MnCa2Br6, two-dimensional crystal by r²SCAN -> conduction band minimum below the vacuum level 3.65 eV
YTaGe in I4/mmm, Hf substituting for Ta, 1 in 10 by r2SCAN-L -> electronic density of states near the Fermi level (within about 0.4 eV) 0.873 states/eV per atom
FeIrCaGe2 in I-4m2, tetragonal by PBEsol -> electronic density of states near the Fermi level (within about 0.4 eV) 0.692 states/eV per atom, near-EF spin polarization -38.26 %, maximum atom-resolved spin moment 0.774 μ_B
ordered Cd0.2Hg0.4Zn0.4Se in Imm2, orthorhombic, (010) surface plane, 8.3 Å film by LDA -> ionisation energy 5.49 eV
AlAg4La5 in P4/mmm, tetragonal, (101) surface plane, 11.0 Å film by r2SCAN+SOC -> electronic density of states near the Fermi level (within about 0.2 eV) 0.913 states/eV per atom
ordered Al0.25In0.75O in Amm2, orthorhombic by r²SCAN -> formation energy from the elements -1.84 eV/atom
AlN in Fm-3m, Sb substituting for Al, 1 in 27 by r²SCAN -> ΔE_sub 9.89 eV
VO2(R), (110) surface plane, 6.4 Å film by PBEsol -> surface energy per unit area 0.36 J/m2
Al4Ga4Mg5 in I4/m, tetragonal, (100) surface plane, 7.7 Å film by r²SCAN -> surface energy per unit area 0.90 J/m2
Cs4CrSe3S in Cm by r²SCAN -> formation energy from the elements -1.19 eV/atom
ordered PbHf0.75Ti0.25O3 in Pm, monoclinic by HSE06 -> a-axis lattice constant 4.181 angstrom, cell length b 11.53 angstrom, lattice parameter c 5.797 angstrom, conventional-cell β 91.02 °
Al5PtIr4 in P4/mmm, tetragonal, (110) surface plane, 4.1 Å film by HSE06 (remark: doubtful: it includes the strain energy of another functional's geometry) -> surface energy per unit area 2.35 J/m2
Ta3Ti2Ge3 in P6_3/mcm, hexagonal, neutral titanium antisite on the tantalum site (TiTa), 32-atom cell by r²SCAN -> mean outward relaxation of the nearest neighbours around the defect 0.034 angstrom
PdTl2 in I4/mcm, (101) surface, 4.4 Å film by r2SCAN+SOC -> electronic density of states near the Fermi level (within about 0.2 eV) 0.366 states/eV per atom
GaNi2Si in P4/mmm, tetragonal, (110) surface plane, 5.9 Å film by MS-PBEl -> work function Φ 4.75 eV
SnAl2Ba3O9 in P-3m1, trigonal by MS-B86bl -> formation energy from the elements -2.30 eV/atom
PtIr2 in I4/mmm, tetragonal, gallium at the platinum position (GaPt), 1 in 9 by SevenNet-0 (machine-learned potential) -> ΔE_sub -1.08 eV
YbRu2P2 in I4/mmm, neutral Ru-on-Yb antisite, 25-atom cell, from the pure elements by HSE06 (remark: doubtful: it includes the strain energy of another functional's geometry) -> defect formation enthalpy ΔHf 3.60 eV
Ni6Co3Cu5 in Cm, monoclinic by PET-OMat-S (machine-learned potential) -> formation energy from the elements 0.06 eV/atom
Ag8LaTe6 in R-3, rhombohedral by MACE-MPA-0 (machine-learned potential) -> wavenumber of the lowest-lying optical phonon at the Brillouin zone centre (negative if imaginary) 18.58 1/cm
Al4CoRh3 in P4/mmm, tetragonal by r²SCAN -> mean atomic volume 12.8 Å³/atom
HgSnSe2 in R3m, rhombohedral, two-dimensional crystal, 1 layer by rev-vdW-DF2 -> electron effective mass 0.13 m₀
ZnIr3V2 in P4/mmm, tetragonal, (110) surface plane, 7.9 Å film by r²SCAN -> electronic density of states near the Fermi level (within about 0.2 eV) 0.958 states/eV per atom
CuScOS in P4/nmm, tetragonal by HSE06 -> calculated lowest direct bandgap 2.791 eV